First-principles data

compound; space group; system; expt.; theory; remark; result
anatase titanium dioxide; I4_1/amd, #141; H substitutional on O (H_O), 12.5% H doping; -; r2SCAN; -; "lattice constant a 3.795 Å; unit-cell parameter c 9.539 Å; ⟨d⟩ from the doped site to its 3 NNs 2.012 Å; relative change in volume per atom 0.429 %"
LiLa2FeO6; R-3; Zr substituting for La, 1 in 8; -; r2SCAN; not the ground state; "lattice constant a 5.455 Å; unit-cell parameter c 13.08 Å; relative change in volume per atom 0.197 %"
InAl3B2P6; P3m1; -; -; r2SCAN; -; "lattice constant a 3.679 Å; unit-cell parameter c 18.70 Å"
orthorhombic Ca5TaN4F2; Amm2, #38; -; -; r2SCAN; -; "lattice constant a 6.994 Å; unit cell dimension b 9.611 Å; unit-cell parameter c 5.784 Å"
tetragonal SrAgAl6; P4/mmm, #123; -; -; r2SCAN; -; "lattice constant a 4.407 Å; unit-cell parameter c 8.519 Å"
orthorhombic Au3Cu13; Amm2, #38; -; -; r2SCAN; -; "lattice constant a 7.285 Å; unit cell dimension b 7.427 Å; unit-cell parameter c 7.505 Å"
Hf2ZrIr9; P4/mmm; Pd substituting for Ir (site 3 of 4), 2.78% Pd; -; r2SCAN; -; "lattice constant a 3.948 Å; unit-cell parameter c 11.84 Å; ⟨d⟩ from the doped site to its 12 NNs 2.799 Å; relative change in volume per atom 0.072 %"
orthorhombic In4GaP3Sb2; F222, #22; Bi substitutional on Sb (Bi_Sb), site fraction 1/6; -; r2SCAN; -; "lattice constant a 6.070 Å; unit cell dimension b 6.071 Å; unit-cell parameter c 30.59 Å; ⟨d⟩ from the doped site to its 4 NNs 2.827 Å; relative change in volume per atom 0.596 %"
2H β-gallium selenide; -; Nb substitutional on Se (Nb_Se), site fraction 1/16; -; r2SCAN+D3(BJ); -; "lattice constant a 3.747 Å; unit-cell parameter c 15.47 Å; ⟨d⟩ from the doped site to its 3 NNs 2.696 Å; relative change in volume per atom -4.379 %"
orthorhombic PbO2 (lead dioxide); Pnma, #62; -; -; r2SCAN; -; "lattice constant a 8.101 Å; unit cell dimension b 3.521 Å; unit-cell parameter c 5.643 Å"
SnGe3; Cm; Bi substituting for Ge (site 10 of 12), 1 in 36; -; r2SCAN; -; "lattice constant a 7.286 Å; unit cell dimension b 4.212 Å; unit-cell parameter c 27.58 Å; ⟨d⟩ from the doped site to its 4 NNs 2.775 Å; relative change in volume per atom 1.808 %"
triclinic Fe7Ga3; P-1, #2; Zn substitutional on Ga (Zn_Ga) (next to 12 Fe), site fraction 1/9; -; PBEsol; -; "lattice constant a 3.649 Å; unit cell dimension b 5.090 Å; unit-cell parameter c 6.755 Å; ⟨d⟩ from the doped site to its 12 NNs 2.545 Å; relative change in volume per atom -0.146 %"
tetragonal La5Ga4Al; P4/mmm, #123; -; -; r2SCAN; -; "lattice constant a 3.769 Å; unit-cell parameter c 19.00 Å; mass density 6.154 g cm⁻³; mean nearest-neighbour distance 3.268 Å; closest atom–atom distance 3.262 Å"
rhombohedral Y5C; R-3m, #166; P substitutional on C (P_C), site fraction 1/4; -; r2SCAN; -; "lattice constant a 3.654 Å; unit-cell parameter c 45.45 Å; ⟨d⟩ from the doped site to its 6 NNs 2.664 Å; relative change in volume per atom 2.936 %"
monoclinic Ti5Ni5Ge6; Pm, #6; -; -; r2SCAN; -; "lattice constant a 6.928 Å; unit cell dimension b 5.045 Å; unit-cell parameter c 7.275 Å"
cubic In2Si2O7 (indium disilicate); Fd-3m, #227; Ga substitutional on Si (Ga_Si), site fraction 1/8; -; r2SCAN; -; "lattice constant a 9.497 Å; ⟨d⟩ from the doped site to its 6 NNs 1.960 Å; relative change in volume per atom 2.063 %"
mitrofanovite Pt3Te4; R-3m; -; a = 3.988, c = 35.39 Å (rhombohedral, hexagonal axes); r2SCAN; -; "lattice constant a 4.009 Å; unit-cell parameter c 36.95 Å"
monoclinic PbSnSSe; Cm, #8; P substitutional on S (P_S) (site 1 of 2), site fraction 1/9; -; r2SCAN; doubtful: the cells may differ in a second way, such as a distortion that only some of them made, so their differences needn't come from the stated change; "lattice constant a 7.427 Å; unit cell dimension b 12.64 Å; unit-cell parameter c 7.346 Å; relative change in volume per atom -2.642 %"
monoclinic Ag9Cu3Sn4; Pm, #6; Pb substitutional on Sn (Pb_Sn) (site 4 of 4), site fraction 1/8; -; r2SCAN; -; "lattice constant a 5.961 Å; unit cell dimension b 4.687 Å; unit-cell parameter c 10.22 Å; ⟨d⟩ from the doped site to its 12 NNs 3.030 Å; relative change in volume per atom 0.858 %"
C15 TaV2; -; Cd substitutional on vanadium (Cd_V), site fraction 1/16; -; r2SCAN; -; "lattice constant a 7.144 Å; ⟨d⟩ from the doped site to its 6 NNs 2.624 Å; relative change in volume per atom 1.736 %"
tetragonal ZrTiZnGa; I-4m2, #119; -; -; r2SCAN; -; "lattice constant a 4.190 Å; unit-cell parameter c 7.706 Å"
beta-Ti3Au; Pm-3n; As substituting for Au, 1 in 8; -; r2SCAN; -; "lattice constant a 5.076 Å; ⟨d⟩ from the doped site to its 12 NNs 2.845 Å; relative change in volume per atom -0.460 %"
hexagonal MnCoGe; -; Ga substitutional on Ge (Ga_Ge), site fraction 1/12; -; r2SCAN; -; "lattice constant a 4.065 Å; unit-cell parameter c 5.330 Å; ⟨d⟩ from the doped site to its 11 NNs 2.612 Å; relative change in volume per atom -0.042 %"
orthorhombic Sc3AlO6; Cmc2_1, #36; S substitutional on O (S_O) (site 2 of 4), 4.17% S doping; -; HSE06; -; "lattice constant a 8.348 Å; unit cell dimension b 10.57 Å; unit-cell parameter c 5.096 Å; mean distance between the dopant and the closest atom 2.164 Å; relative change in volume per atom 3.692 %"